Calculated properties

## monoclinic Ge2 S2 Se1 Te1 in Cm, monoclinic, at 1 GPa
r²SCAN+D3(BJ) results
mean density of states in a window of roughly ±0.2 eV centred on E<sub>F</sub>: 0.302 states/eV per atom

## tetragonal Al1 Cr6 Si1 in P4/mmm, tetragonal
LDA results
remark: doubtful
mean density of states in a window of roughly ±0.2 eV centred on E<sub>F</sub>: 0.735 states/eV per atom
spin polarization ratio near the Fermi energy: -35.38 %
largest local spin magnetic moment μ<sub>spin</sub>: 1.568 Bohr magnetons

## cubic BaVO<sub>3</sub>, -1.5% uniaxial strain along [111]
GGA-PBEsol results
mean density of states in a window of roughly ±0.2 eV centred on E<sub>F</sub>: 0.334 states/eV per atom
spin polarization ratio near the Fermi energy: 10.94 %
strain-induced change in total energy: 2.976 meV atom⁻¹
longitudinal stress in uniaxial tension (+) or compression (−): -5.085 GPa

## monoclinic Mg1 S1 Se1 Zn1 in P2/m, monoclinic
SOGGA11 results
mean density of states in a window of roughly ±0.2 eV centred on E<sub>F</sub>: 0.128 states/eV per atom

## tetragonal Al4 Co1 Ni2 Ta1 in P4/mmm, tetragonal
MS-B86bl results
mean density of states in a window of roughly ±0.2 eV centred on E<sub>F</sub>: 0.386 states/eV per atom
spin polarization ratio near the Fermi energy: -5.53 %
largest local spin magnetic moment μ<sub>spin</sub>: 1.152 Bohr magnetons

## tetragonal Ge1 Si1 in I-4m2, tetragonal
revTPSS results
mean density of states in a window of roughly ±0.2 eV centred on E<sub>F</sub>: 0.360 states/eV per atom
average band velocity magnitude at E<sub>F</sub>: 13.14 10⁵ m/s

## hexagonal Al1 C2 Ru1 Ti4 in P-6m2, hexagonal, on the lattice of Zr4RuAlC2
r²SCAN results
mean density of states in a window of roughly ±0.2 eV centred on E<sub>F</sub>: 0.691 states/eV per atom

## cubic NbCo<sub>2</sub>Sn
rMGGAC results
mean density of states in a window of roughly ±0.2 eV centred on E<sub>F</sub>: 0.399 states/eV per atom
average band velocity magnitude at E<sub>F</sub>: 3.335 10⁵ m/s
spin polarization ratio near the Fermi energy: 92.15 %
largest local spin magnetic moment μ<sub>spin</sub>: 1.520 Bohr magnetons

## ZrNbGa in I4/mmm, +1% uniaxial strain along [110]
GGA-PBEsol results
mean density of states in a window of roughly ±0.2 eV centred on E<sub>F</sub>: 0.818 states/eV per atom
strain-induced change in total energy: 1.340 meV atom⁻¹
longitudinal stress in uniaxial tension (+) or compression (−): 2.548 GPa

## B2 RhIn, -0.5% biaxial strain in the (110) plane
r²SCAN+rVV10 results
mean density of states in a window of roughly ±0.2 eV centred on E<sub>F</sub>: 0.569 states/eV per atom
average band velocity magnitude at E<sub>F</sub>: 3.949 10⁵ m/s
strain-induced change in total energy: 0.600 meV atom⁻¹
mean in-plane normal stress in the tension-positive convention: -1.266 GPa

## tetragonal Al4 Cu1 Pt5 in P4/mmm, tetragonal, on the lattice of Ni5CuAl4
r²SCAN results
mean density of states in a window of roughly ±0.2 eV centred on E<sub>F</sub>: 0.311 states/eV per atom
C<sub>11</sub>: 474.4 GPa
C<sub>12</sub>: 508.5 GPa
C<sub>13</sub>: 494.6 GPa
C<sub>33</sub>: 473.8 GPa
C<sub>44</sub>: 209.6 GPa

## trigonal Ag2 Au7 in P-31m, trigonal
PBEsol+D3(BJ) results
mean density of states in a window of roughly ±0.2 eV centred on E<sub>F</sub>: 0.253 states/eV per atom

## tetragonal Hg1 S1 Sn1 Te1 in P4/mmm, tetragonal
LAK results
mean density of states in a window of roughly ±0.2 eV centred on E<sub>F</sub>: 0.256 states/eV per atom
average band velocity magnitude at E<sub>F</sub>: 7.866 10⁵ m/s

## trigonal Bi1 In2 Ni1 Pd1 in P3m1, trigonal, +2.25% biaxial strain in the (10-10) plane
vdW-DF3-opt1 results
mean density of states in a window of roughly ±0.2 eV centred on E<sub>F</sub>: 0.489 states/eV per atom

## trigonal Nb1 V5 in P-3m1, trigonal
OFR2 results
mean density of states in a window of roughly ±0.2 eV centred on E<sub>F</sub>: 1.603 states/eV per atom

## tetragonal Mg1 Ni4 Si3 Y2 in P-4m2, tetragonal, +0.5% biaxial strain in the (110) plane
rMGGAC results
remark: doubtful: the run may have ended in a false, metastable or unconverged electronic or spin state
mean density of states in a window of roughly ±0.2 eV centred on E<sub>F</sub>: 0.587 states/eV per atom